PBE0-D3(BJ) gives the gas-phase reaction GaMe2(NEtMe) → GaMe2 + NEtMe (remark: not checked against measurements) a bond dissociation enthalpy (BDE) at 298 K of 317.3 kJ/mol and an entropy change of the reaction at 298 K and 1 bar of 188 J/(mol K).

CCSD(T)//PBE0-D3(BJ) predicts that the gas-phase reaction SnMe3(OtBu) → SnMe3 + OtBu (remark: not checked against measurements) has a bond dissociation enthalpy (BDE) at 298 K of 359.5 kJ/mol.

PBE0-D3(BJ) predicts that the gas-phase reaction TeCl(NH2) → TeCl + NH2 (remark: not checked against measurements; spin-orbit coupling is treated only roughly) has a bond dissociation enthalpy (BDE) at 298 K of 231.9 kJ/mol and an entropy change of the reaction at 298 K and 1 bar of 142 J/(mol K).

ωB97M(2)//PBE0-D3(BJ) predicts that the gas-phase reaction SbH2(NEtMe) → SbH2 + NEtMe (remark: not checked against measurements) has a bond dissociation enthalpy (BDE) at 298 K of 209.3 kJ/mol.